Calculated properties

Pd2AlBi (space group P4/mmm, No. 123) was studied in r²SCAN, where its absorptive part of the interband relative permittivity at 3 eV equals 10 and its absorptive part of the interband relative permittivity at 5 eV equals 7.6.
Within r²SCAN, Mg3In2 (space group R-3m, No. 166) is found to have an absorptive part of the interband relative permittivity at 3 eV of 5.0 and an absorptive part of the interband relative permittivity at 5 eV of 1.1.
Within r²SCAN, Ca3Zn8 (space group Immm, No. 71) is found to have an absorptive part of the interband relative permittivity at 0.5 eV of 88, an absorptive part of the interband relative permittivity at 0.75 eV of 54, an absorptive part of the interband relative permittivity at 1 eV of 28, an absorptive part of the interband relative permittivity at 1.25 eV of 17, an absorptive part of the interband relative permittivity at 1.5 eV of 13 and an absorptive part of the interband relative permittivity at 2 eV of 8.2.
Within r²SCAN, Rb4LiCd3F12 (space group Im-3m, No. 229) is found to have an absorptive part of the interband relative permittivity at 3 eV of 0.01 and an absorptive part of the interband relative permittivity at 5 eV of 0.00.
Within r²SCAN, LaIrPtAl5 (space group Imm2) is found to have an absorptive part of the interband relative permittivity at 3 eV of 12 and an absorptive part of the interband relative permittivity at 5 eV of 8.4.
YSc2MgRh4 (space group R-3m, No. 166) was studied in r²SCAN, where its absorptive part of the interband relative permittivity at 0.5 eV equals 46, its absorptive part of the interband relative permittivity at 0.75 eV equals 56, its absorptive part of the interband relative permittivity at 1 eV equals 51, its absorptive part of the interband relative permittivity at 1.25 eV equals 31, its absorptive part of the interband relative permittivity at 1.5 eV equals 19 and its absorptive part of the interband relative permittivity at 2 eV equals 11.
Within r²SCAN, Nb2PtGa (space group Pmmm, No. 47) is found to have an absorptive part of the interband relative permittivity at 0.5 eV of 74, an absorptive part of the interband relative permittivity at 0.75 eV of 38, an absorptive part of the interband relative permittivity at 1 eV of 30, an absorptive part of the interband relative permittivity at 1.25 eV of 23, an absorptive part of the interband relative permittivity at 1.5 eV of 23 and an absorptive part of the interband relative permittivity at 2 eV of 26.
Within r²SCAN, TiCrRuGa (space group F-43m, No. 216) is found to have an absorptive part of the interband relative permittivity at 3 eV of 33 and an absorptive part of the interband relative permittivity at 5 eV of 9.5.
Mg2Pd3Pt (space group Cmmm) was studied in r²SCAN, where its absorptive part of the interband relative permittivity at 3 eV equals 10 and its absorptive part of the interband relative permittivity at 5 eV equals 5.4.
Mg2Sb (space group P4/nmm, No. 129) was studied in r²SCAN, where its absorptive part of the interband relative permittivity at 3 eV equals 17 and its absorptive part of the interband relative permittivity at 5 eV equals 6.1.
SrCu2Si (space group Cmcm) was studied in r²SCAN, where its absorptive part of the interband relative permittivity at 3 eV equals 8.2 and its absorptive part of the interband relative permittivity at 5 eV equals 5.8.
Ca2RhO3 (space group Immm, No. 71) was studied in r²SCAN, where its absorptive part of the interband relative permittivity at 0.5 eV equals 1.6, its absorptive part of the interband relative permittivity at 0.75 eV equals 6.5, its absorptive part of the interband relative permittivity at 1 eV equals 4.5, its absorptive part of the interband relative permittivity at 1.25 eV equals 1.7, its absorptive part of the interband relative permittivity at 1.5 eV equals 0.87 and its absorptive part of the interband relative permittivity at 2 eV equals 0.41.
Within r²SCAN, Ru4RhGa5 (space group P4/mmm, No. 123) is found to have an absorptive part of the interband relative permittivity at 3 eV of 12 and an absorptive part of the interband relative permittivity at 5 eV of 5.5.
V6PdSn (space group Pm-3, No. 200) was studied in r²SCAN, where its absorptive part of the interband relative permittivity at 0.5 eV equals 76, its absorptive part of the interband relative permittivity at 0.75 eV equals 61, its absorptive part of the interband relative permittivity at 1 eV equals 48, its absorptive part of the interband relative permittivity at 1.25 eV equals 46, its absorptive part of the interband relative permittivity at 1.5 eV equals 42 and its absorptive part of the interband relative permittivity at 2 eV equals 29.
Within r²SCAN, Ag3Zn2Al3 (space group P-1, No. 2) is found to have an absorptive part of the interband relative permittivity at 0.5 eV of 133, an absorptive part of the interband relative permittivity at 0.75 eV of 87, an absorptive part of the interband relative permittivity at 1 eV of 50, an absorptive part of the interband relative permittivity at 1.25 eV of 36, an absorptive part of the interband relative permittivity at 1.5 eV of 28 and an absorptive part of the interband relative permittivity at 2 eV of 18.
Within r2SCAN+U, NiFe(BO3)2 (space group R-3) is found to have an absorptive part of the interband relative permittivity at 0.5 eV of 8.1, an absorptive part of the interband relative permittivity at 0.75 eV of 6.2, an absorptive part of the interband relative permittivity at 1 eV of 5.1, an absorptive part of the interband relative permittivity at 1.25 eV of 2.8, an absorptive part of the interband relative permittivity at 1.5 eV of 2.6 and an absorptive part of the interband relative permittivity at 2 eV of 1.6.
Ca2Pd3P4 (space group I4/mmm, No. 139) was studied in r²SCAN, where its absorptive part of the interband relative permittivity at 3 eV equals 4.7 and its absorptive part of the interband relative permittivity at 5 eV equals 6.3.
Y3Ni4Sn2 (space group C2/m) was studied in r²SCAN, where its absorptive part of the interband relative permittivity at 3 eV equals 9.5 and its absorptive part of the interband relative permittivity at 5 eV equals 7.7.
Within r²SCAN, Ni3Pt (space group Pmm2, No. 25) is found to have an absorptive part of the interband relative permittivity at 0.5 eV of 109, an absorptive part of the interband relative permittivity at 0.75 eV of 49, an absorptive part of the interband relative permittivity at 1 eV of 40, an absorptive part of the interband relative permittivity at 1.25 eV of 42, an absorptive part of the interband relative permittivity at 1.5 eV of 34 and an absorptive part of the interband relative permittivity at 2 eV of 21.
AgSbSe2 (space group Cm, No. 8) was studied in r2SCAN+rVV10, where its absorptive part of the interband relative permittivity at 0.5 eV equals 25, its absorptive part of the interband relative permittivity at 0.75 eV equals 30, its absorptive part of the interband relative permittivity at 1 eV equals 37, its absorptive part of the interband relative permittivity at 1.25 eV equals 34, its absorptive part of the interband relative permittivity at 1.5 eV equals 30 and its absorptive part of the interband relative permittivity at 2 eV equals 18.
Within r²SCAN, MnFeSb (space group F-43m) is found to have an absorptive part of the interband relative permittivity at 3 eV of 11 and an absorptive part of the interband relative permittivity at 5 eV of 13.
Within r²SCAN, Ca3MgAg4 (space group P4/mmm, No. 123) is found to have an absorptive part of the interband relative permittivity at 3 eV of 2.2 and an absorptive part of the interband relative permittivity at 5 eV of 3.1.
Within r²SCAN, Ni2Ge (space group P-1) is found to have an absorptive part of the interband relative permittivity at 3 eV of 12 and an absorptive part of the interband relative permittivity at 5 eV of 12.
Within r²SCAN, Sc3Au2Ga3 (space group P-62m, No. 189) is found to have an absorptive part of the interband relative permittivity at 3 eV of 16 and an absorptive part of the interband relative permittivity at 5 eV of 7.2.
Within r²SCAN, Zn2GaAl6 (space group C2/m) is found to have an absorptive part of the interband relative permittivity at 3 eV of 5.6 and an absorptive part of the interband relative permittivity at 5 eV of 1.3.
Ca3Zn3Ga (space group C2/m) was studied in r²SCAN, where its absorptive part of the interband relative permittivity at 3 eV equals 6.5 and its absorptive part of the interband relative permittivity at 5 eV equals 3.9.
Within r²SCAN, Sr3Rh4Zn4 (space group I-43m, No. 217) is found to have an absorptive part of the interband relative permittivity at 3 eV of 9.1 and an absorptive part of the interband relative permittivity at 5 eV of 5.2.
Sr2Pt4GaSn3 (space group P-4m2) was studied in r²SCAN, where its absorptive part of the interband relative permittivity at 3 eV equals 6.1 and its absorptive part of the interband relative permittivity at 5 eV equals 6.3.
Within r²SCAN, SrAu12 (space group I4/mmm, No. 139) is found to have an absorptive part of the interband relative permittivity at 0.5 eV of 117, an absorptive part of the interband relative permittivity at 0.75 eV of 53, an absorptive part of the interband relative permittivity at 1 eV of 35, an absorptive part of the interband relative permittivity at 1.25 eV of 28, an absorptive part of the interband relative permittivity at 1.5 eV of 17 and an absorptive part of the interband relative permittivity at 2 eV of 8.8.
Within r²SCAN, Ca3Au4 (space group R-3, No. 148) is found to have an absorptive part of the interband relative permittivity at 0.5 eV of 76, an absorptive part of the interband relative permittivity at 0.75 eV of 42, an absorptive part of the interband relative permittivity at 1 eV of 23, an absorptive part of the interband relative permittivity at 1.25 eV of 19, an absorptive part of the interband relative permittivity at 1.5 eV of 15 and an absorptive part of the interband relative permittivity at 2 eV of 15.
Within r²SCAN, Ag7Ga5 (space group C2/m, No. 12) is found to have an absorptive part of the interband relative permittivity at 0.5 eV of 139, an absorptive part of the interband relative permittivity at 0.75 eV of 91, an absorptive part of the interband relative permittivity at 1 eV of 55, an absorptive part of the interband relative permittivity at 1.25 eV of 38, an absorptive part of the interband relative permittivity at 1.5 eV of 29 and an absorptive part of the interband relative permittivity at 2 eV of 20.
Within r²SCAN, Sc3N2S (space group P-3m1, No. 164) is found to have an absorptive part of the interband relative permittivity at 3 eV of 2.3 and an absorptive part of the interband relative permittivity at 5 eV of 7.8.